Calculated properties

We ran rev-vdW-DF2 on r2SCAN+rVV10 geometries on the reaction Ta-O + H2S → Ta-SH + H-O of one molecule with one Ta-O bond in amorphous Ta$_2$O$_5$ network (lowest found in a search over such bonds) (remark: the same calculation in r2SCAN+rVV10 missed its lab check on reaction energies; a learned potential made the glass; the search is unsure in glasses with a metal; the attacked bond doesn't fully break) and found that its energy of reaction from the separated gas molecule and glass, negative when energetically favored is 0.01 eV.
When HF(a) + O(a) → OH(a) + F(a) on Ir(100) is calculated with RPBE//rev-vdW-DF2 (remark: not checked against measurements), the reaction energy for separately adsorbed reactants and products is -0.22 eV.
When the reaction cyclo[CH2CHCHCHCHCH]* → C6H6* + H* on Rh(100) is calculated with rev-vdW-DF2 (remark: not checked against measurements), the reaction energy for separately adsorbed reactants and products is -0.82 eV.
We ran rev-vdW-DF2 on the reaction CH3OH* → CH3* + OH* on Mo(110) precovered with 8.0 O per nm² (1.12 nm² cell) (remark: not checked against measurements) and found that its reaction energy for separately adsorbed reactants and products is -1.27 eV.
We ran optB88-vdW//rev-vdW-DF2 on the formation of 2 H* from surface-bound H$_2$ on the (0001) facet of Ru with NH already adsorbed at an areal density of 9.8 nm⁻² (1.02 nm² cell) (remark: not checked against measurements) and found that its reaction energy for separately adsorbed reactants and products is -0.10 eV.
We ran r2SCAN+rVV10//rev-vdW-DF2 on Me-amd loss from adsorbed Al(Me-amd)(CH$_3$) on Al-terminated NiAl(100), giving adsorbed Al(CH$_3$) and adsorbed Me-amd (Me-amd: N,N'-dimethylacetamidinate) (remark: this method puts whole depositions too far uphill) and found that its reaction energy for separately adsorbed reactants and products is -0.13 eV.
When the elementary step AlFI$_3$* → AlI$_3$* + F* on D0₂₃-type ZrAl$_3$(110) with Al termination is calculated with r2SCAN+rVV10//rev-vdW-DF2 (remark: this method puts whole depositions too far uphill), the reaction energy for separately adsorbed reactants and products is -0.72 eV.
When the reaction Si2H6* → SiH3SiH2* + H* on Si-terminated PtSi(011) (axes b < a < c) precovered with 3.8 CH2CHCH2 per nm² (1.58 nm² cell) is calculated with optB88-vdW//rev-vdW-DF2 (remark: not checked against measurements), the reaction energy for separately adsorbed reactants and products is -0.79 eV.
We ran rev-vdW-DF2 on the reaction Ni(CH3NC(CH3)NCH2)(Me-amd)* → Ni(Me-amd)* + CH3NC(CH3)NCH2* on Ni/Si-terminated NiSi(010) (axes b < a < c) (Me-amd: N,N'-dimethylacetamidinate) (remark: this method puts whole depositions too far uphill; the surface itself rearranges) and found that its reaction energy for separately adsorbed reactants and products is -1.27 eV.
When SiH$_3$CH$_3$(ads) → SiH$_2$CH$_3$(ads) + H(ads) on C54 TiSi$_2$(111) (Si termination, C$_6$H$_6$ precoverage 1.7 nm⁻²) (1.82 nm² cell) is calculated with r2SCAN+rVV10//rev-vdW-DF2 (remark: not checked against measurements; an adsorbed state may be short-lived), the reaction energy for separately adsorbed reactants and products is -0.36 eV.
When the reaction Ru(Me-amd)2(CO)2* → Ru(Me-amd)(CO)2* + Me-amd* on Ru/Si-terminated CsCl-type RuSi(110) (Me-amd: N,N'-dimethylacetamidinate) is calculated with optB88-vdW//rev-vdW-DF2 (remark: this method puts whole depositions too far uphill), the reaction energy for separately adsorbed reactants and products is -2.46 eV.
We ran rev-vdW-DF2//r2SCAN+rVV10 on the etch step (*Ge)3GeF + HF(g) + NH3(g) → (*Ge)2GeF2 + *GeH + NH3(g) (HF breaking the Ge-Ge back bond, with NH3 as the proton's relay) on hydrogen-terminated germanium (111) with one Ge-H bond per top-layer atom (1.25 nm² cell) (remark: not checked against measurements) and found that its E$_{rxn}$ (non-interacting products minus non-interacting reactants) is 0.34 eV.
We ran RPBE//r2SCAN+rVV10 on the reaction O-H* + SiH3(NiPr2) → O-SiH3* + HNiPr2 (first ligand exchange) on dried amorphous SiO2, with strained, exposed Si and 1.4 free OH per nm² (1.45 nm² cell) (remark: not checked against measurements; one patch of a glass that a learned potential made) and found that its E$_{rxn}$ (non-interacting reactants to non-interacting products) is -0.68 eV, its overall reaction energy at the most favourable site found (isolated reactants → isolated products) is -0.63 eV, its E(adsorbed products before desorption) − E(separated reactants) is -0.02 eV and its desorption energy of the gaseous byproduct is -0.66 eV.
We ran r2SCAN+rVV10//rev-vdW-DF2 on the dissociation of adsorbed AlHF into adsorbed AlH and F on the Al/Ru-terminated RuAl(110) surface (remark: this method puts whole depositions too far uphill; the slab's lower magnetic state isn't used) and found that its reaction energy for separately adsorbed reactants and products is 1.51 eV.
We ran HSE06-D3(BJ)//r2SCAN+rVV10 with a CCSD(T) cluster correction on the etch step (*Si)2(*SiH)Si• + SF4(g) → (*Si)2(*SiH)SiF + SF3(g) (the dangling bond taking F from SF4) on dimerized Si(100)-(2×1) with one terminal Si-H bond per dimer atom (1.18 nm² cell) (remark: not checked against measurements; its electronic state is in doubt) and found that its ΔE$_{rxn}$ from isolated reactants to adsorbed products (before desorption) is -1.71 eV.
When SiF(a) + H(a) → HF(a) + Si(a) on Pt(111) is calculated with r2SCAN+rVV10//rev-vdW-DF2 (remark: not checked against measurements), the reaction energy for separately adsorbed reactants and products is 2.29 eV.